DFT results

r2SCAN ΔSCF on r2SCAN+rVV10 geometries predicts that an O atom (in C9H21O3Ti; bonded to C and Ti) of the adsorbed product of the step Ti(OiPr)4 → Ti(OiPr)3* + OiPr* on pristine monoclinic HfO₂(-111) (coverage 0.76 per nm²) (remark: not checked against measurements; the product may have lower forms) has a ΔBE of O 1s with respect to O bonded to C and Ti in isolated gas-phase titanium tetraisopropoxide of 0.37 eV, an initial-state part of the O 1s shift (relative to O bonded to C and Ti in gaseous Ti(OiPr)4) of 1.51 eV and a final-state (screening) part of the O 1s shift (relative to O bonded to C and Ti in gaseous Ti(OiPr)4) of -1.14 eV.

RPBE on r2SCAN geometries predicts that Sb migration by the vacancy mechanism in Ni2Si in Pnma (starting from Sb on Ni's site and a vacancy of Ni, whose lowest pair has Sb moved to Si's site, axes b < a < c) (remark: not checked against measurements; the host rearranges differently round the pair and the lone vacancy) has a solute–vacancy binding energy (positive = attractive) of 0.66 eV.

ωB97M-V//r2SCAN+rVV10 predicts that the reaction O-H* + Zn(acac)2 → O-Zn(acac)* + Hacac (first ligand exchange) on hydroxylated wurtzite ZnO(0001) (5.6 bridging OH nm⁻²) (1.08 nm² cell) (remark: not checked against measurements; a bond of the adsorbed molecule has already changed; the polar slab has an unscreened field) has a pre-reaction adsorption energy, negative when bound of -2.28 eV.

PBE0-D3(BJ)/SMD//B3LYP-D4 predicts that the cleavage of the Si–O bond by aqueous OH⁻ in the Si(OSiH₃)(OH)₂-OSiH₃ cluster model of SiO₂ (4 further explicit waters, etchant at 1 mol/L, associative path) (remark: this method missed its lab check) has a Gibbs free energy of the reactant complex relative to the separated reactants at 25 °C of -23.9 kJ/mol, a ΔG at 25 °C from the separated reactants to the first transition state (Si–O bond formation with hydrogen transfer) of 47.5 kJ/mol, a Gibbs free energy of the intermediate (adduct) relative to the separated reactants at 25 °C of 6.1 kJ/mol, a Gibbs energy of the Si–O cleavage transition state (TS2) at 25 °C measured from the reactants at infinite separation of 29.7 kJ/mol and a relative Gibbs energy of the post-reaction complex (25 °C, separated reactants as zero) of -20.8 kJ/mol.

rev-vdW-DF2//r2SCAN+rVV10 predicts that the etch reaction MnCl2(s) + CH3CN(g) → MnCl2(CH3CN)(g) of bulk solid MnCl₂ in R-3m (remark: only r2SCAN+rVV10 has a lab check's verdict) has an overall reaction energy, normalised to the number of atoms removed of 1.10 eV.

HISS predicts that a V_As–S pair near the Al₂O₃/In₀.₅Ga₀.₅As(001) heterointerface, cation-terminated substrate (2.0 Å into the In0.5Ga0.5As from interface 1, the upper cation-terminated (001) face of In0.5Ga0.5As against Al2O3) (remark: one site in one model; one charge is only metastable; the same calculation in HSE06 missed its lab check) has an ε(+1/0) − E_VBM, In₀.₅Ga₀.₅As of 1.70 eV, an ε(+1/-1) − E_VBM, In₀.₅Ga₀.₅As of 1.61 eV and an ε(0/-1) − E_VBM, In₀.₅Ga₀.₅As of 1.51 eV.

r²SCAN predicts that Pd at the Σ11 (332)[1-10] symmetric tilt grain boundary in bcc Mo (most stable site, one solute atom per 0.93 nm²) has a d_min(Pd-Mo) at the Pd solute of 2.56 angstrom, a Bader charge of solute Pd of -1.03 e and an atomic volume of the Pd solute (Voronoi) of 15.7 Å³.

HSE predicts that Ge_{Zr}–Al_{Zr} in monoclinic ZrO₂ (charge 0, spin 1/2, about C1 symmetry, nucleus: Al with 6 O at 1.88 to 2.01 Å, part of the defect, 1.93 Å from the atom with the most spin) (remark: a lower, rearranged state exists; the isotropic part lacks core polarization) has a principal ²⁷Al hyperfine coupling of smallest magnitude of -19.3 MHz, a principal ²⁷Al hyperfine coupling of second-largest magnitude of -22.6 MHz and a largest-magnitude principal component of A(²⁷Al) of -22.8 MHz.